Computed values

Calculations on a (101)-oriented surface of Zr$_2$La$_2$O$_5$Te$_2$ (I4/mmm) (8.1 Å slab) with r²SCAN+D3(BJ)-ATM yield a surface energy σ of 0.86 J m⁻².
With SOGGA, we obtain for La2Ni3PtGe4 (C222) a density of states within about 0.4 eV of the Fermi energy of 0.622 states/eV per atom.
Calculations on Al$_3$PtCo$_2$ (P2/m) with vdW-DF2 yield a density of states within about 0.4 eV of the Fermi energy of 0.466 states/eV per atom.
Calculations on Zr2PdNiCu2In2 (P-4m2) with DFT (PBEsol) yield a density of states within about 0.4 eV of the Fermi energy of 0.439 states/eV per atom.
Calculations on the (100) surface of In3P2As (Pmn21) (6.3 Å film) with r²SCAN+D4+SOC yield a CBM depth below vacuum of 4.46 eV.
Calculations on a neutral Ge vacancy (next to 5 Mo and 5 W) in W5Mo5Ge6 (P1) (32-atom cell, from the pure elements) with DFT-LDA (remark: doubtful: it includes the strain energy of another functional's geometry) yield an E$_{form}$ of 2.33 eV.
With HSE06 hybrid DFT, we obtain for a (10$\bar{1}$0)-oriented surface of Ga$_2$CuTi$_6$ (P$\bar{6}$2m) (6.3 Å slab) an electron work function of 4.08 eV.
Calculations on Au3Ag (P63/mmc) with r²SCAN+rVV10 yield a density of states within about 0.2 eV of the Fermi energy of 0.307 states/eV per atom.
Calculations on a v$_{\mathrm{Al}}$[0] center (site 1 of 2) in Al$_4$CuTi$_5$ (P4/mmm) (vs. pure elements, 40 atoms/cell) with DFT (PBEsol) yield an E$_{form}$ of 2.93 eV.
With HSEsol, we obtain for a (101)-oriented surface of Sc$_4$Y$_5$Mg (P4/mmm) (10.2 Å slab) (remark: doubtful: it includes the strain energy of another functional's geometry) a surface energy σ of 1.13 J m⁻².
With r2SCAN meta-GGA, we obtain for a v$_{\mathrm{Li}}$[0] center in CaLi$_2$Ge (Fm$\bar{3}$m) (vs. pure elements, 64 atoms/cell) (remark: doubtful) an E$_{form}$ of -0.31 eV.
With DFT-LDA, we obtain for a (100)-oriented surface of AlNiCo$_2$ (I$\bar{4}$m2) (5.4 Å slab) an electron work function of 5.03 eV.